Calculated properties

Compound  Symmetry  Method  Reflectance (λ = 450 nm) [%]  Reflectance (λ = 550 nm) [%]  Reflectance (λ = 633 nm) [%]  Reflectance (λ = 650 nm) [%]
MgNi3Sn2  P6/mmm  DFT (r2SCAN)  41  49  53  54
Pd2Au2Zn3  C2/m  DFT (r2SCAN)  54  62  69  70
Yb4Mg4Fe3H22  P-43m  DFT (r2SCAN)  17  15  17  17
BaAg5Ga7  Imm2  DFT (r2SCAN)  68  69  70  70
ScHfN2  R-3m  DFT (r2SCAN)  3  81  90  91
Mg8Sn2Si  C2/m  DFT (r2SCAN)  68  61  58  58
Cu6Au8Ga  R-3  DFT (r2SCAN)  57  65  78  80
antiperovskite Ni3PdN  -  DFT (r2SCAN)  38  44  55  57
La8Ga2Si  C2/m  DFT (r2SCAN)  62  63  63  63
BaAgF4  Cmcm  DFT (r2SCAN)  0.0  41  55  62
Ca2ScAg2  P4/mbm  DFT (r2SCAN)  69  66  64  64
Nb6IrSn  Pm-3  DFT (r2SCAN)  63  65  65  66
Fe7SnN2  P4/mmm  DFT (r2SCAN)  52  56  55  55
BaAg2ZnIn  Imm2  DFT (r2SCAN)  61  63  71  72
Sm2Pd2In  P4/mbm  DFT (r2SCAN)  48  46  50  50
LaMg2InGe  I4mm  DFT (r2SCAN)  51  52  53  53